Simulation summary

According to r2SCAN+rVV10, ZrO2 in the tetragonal P42/nmc phase (-3% biaxial strain relative to the polar phase's (011) plane, lowest-energy orientation for this phase) (remark: not checked against measurements) has a smallest pseudocubic lattice constant of 5.070 Å, an intermediate-length cell edge in the pseudocubic setting of 5.113 Å and a max(apc, bpc, cpc) of 5.198 Å.
According to r2SCAN, a Zn atom (bonded to 4 O at 1.90 to 2.21 Å) in low-density a-InGaZnO4 (ρ = 4.75 g/cm³) (quenched, defect-free, sample ID 2) (remark: such values missed their lab check; a learned potential made the glass) has a ⁶⁷Zn quadrupole coupling constant (C_Q) of 37.0 MHz and an asymmetry parameter of the nuclear quadrupole interaction of 0.34.
According to r2SCAN, interstitial Li (Li_i) in Al3Li (space group Pm-3m) (remark: not checked against measurements) has a migration activation volume of 1.7 Å³, a Vineyard attempt frequency of 18 THz and a magnitude of the imaginary frequency at the saddle point of 3.5 THz.
At the ωB97M-V//ωB97X-D3(BJ) level, the gas-phase dissociative ionization e⁻ + MnCpF → MnCp + F⁺ + 2 e⁻ (remark: not checked against measurements) shows a 0 K thermochemical limit for the reaction of 22.99 eV.
According to RPBE//r2SCAN+rVV10, the etch step CF3I(g) → CF3 (on 1 O and 2 Sr) + I (on 2 Sr) (CF3I breaking its C-I bond) on bare SrO-terminated tetragonal SrTiO3(001) (surface area of 1.21 nm² per cell) (remark: not checked against measurements) has an adsorption energy of the reactant in the initial state, negative when bound of -0.52 eV and an energy of reaction, separated reactants to product of -3.11 eV.
According to r2SCAN + T-matrix and Boltzmann transport, a Pt-for-Si substitution (Pt_Si) in zinc blende GeSi (modeled as ordered, uncharged defects at 1E20/cm³) (remark: this method missed its lab check; rough, as its electronic state depends on the k-points; the real, disordered material conducts heat much less well; rough, as an atom is too loosely held to be harmonic) has an average inverse relaxation time for phonon-defect scattering at 0.5 THz (force-constant change ΔK only) of 2300 ns⁻¹, an average inverse relaxation time for phonon-defect scattering at 1 THz (force-constant change ΔK only) of 51 ns⁻¹, an average inverse relaxation time for phonon-defect scattering at 1.5 THz (force-constant change ΔK only) of 36 ns⁻¹, an average inverse relaxation time for phonon-defect scattering at 2 THz (force-constant change ΔK only) of 33 ns⁻¹, an average inverse relaxation time for phonon-defect scattering at 3 THz (force-constant change ΔK only) of 73 ns⁻¹ and an average inverse relaxation time for phonon-defect scattering at 4 THz (force-constant change ΔK only) of 80 ns⁻¹.
At the rev-vdW-DF2//r2SCAN+rVV10 level, the etch step *WCl3 + *Cl → WCl4(g) (the W is an adatom, and takes Cl from the terrace) on W(110) with 5.3 Cl per nm² on its terrace (1.13 nm² cell) (remark: not checked against measurements) shows an activation energy from the initial state of 0.63 eV and an ETS − E_products(ads) of 0.09 eV.
At the transition-state theory on optB88-vdW//r2SCAN+rVV10 level, H2O adsorbed on a full inhibitor layer of ethanethiol (bound by EtSH → C2H5S* + ½ H2; 6.1 per nm²) on clean (111) surface of copper (supercell area 1.48 nm², p_gas = 10 Pa) (remark: r2SCAN+rVV10 missed its lab check on layers' densities and losses) shows a log10 of the equilibrium site occupancy (fraction of sites) by the intact molecule at 250 °C, neglecting reactions of -8.2.
According to r2SCAN + transition-state theory, H interstitial in amorphous In-Ga-Zn-O (In:Ga:Zn = 5:1:6) (162-atom supercell, sample 7) (remark: a learned potential made the glass; the activation energy is too high, to judge by measurements) has a lg(D / cm² s⁻¹) at 100 °C for q = +1 of -16.1, a lg(D / cm² s⁻¹) at 200 °C for q = +1 of -13.0, a lg(D / cm² s⁻¹) at 300 °C for q = +1 of -11.0 and a lg(D / cm² s⁻¹) at 400 °C for q = +1 of -9.6.
According to harmonic transition-state theory on rev-vdW-DF2, the IrF5* → IrF4* + F* step on the Si-terminated IrSi(011) slab (axes b < a < c) (remark: this method missed its lab check on barriers) has a base-10 logarithm of the forward reaction rate constant in s⁻¹ at 200 °C of 11.0, a base-10 logarithm of the forward reaction rate constant in s⁻¹ at 300 °C of 11.4, a base-10 logarithm of the forward reaction rate constant in s⁻¹ at 400 °C of 11.6 and a log10(k_rev/s⁻¹) at 300 °C, per site at unit coverages of -5.8.
At the r2SCAN level, the Σ3 (112)[1-10] symmetric tilt grain boundary in rock-salt TaC (remark: not checked against measurements) shows a grain boundary energy of 2.143 J/m² and an excess volume per unit area of 0.40 Å.
At the PBEsol + non-self-consistent spin-orbit coupling on rescaled r2SCAN geometries level, a free-standing (100) nanofilm (thickness 3.1 nm) of gold (space group Fm-3m) (15-atomic-layer film with current flowing along [011] at 300 K) (remark: not checked against measurements) shows a ballistic-limit G/W (chemical potential shift Δμ = -0.2 eV) of 33.8 G₀/nm, a ballistic-limit G/W (chemical potential shift Δμ = -0.1 eV) of 34.1 G₀/nm, a ballistic-limit G/W (chemical potential shift Δμ = +0.1 eV) of 35.5 G₀/nm and a ballistic-limit G/W (chemical potential shift Δμ = +0.2 eV) of 36.4 G₀/nm.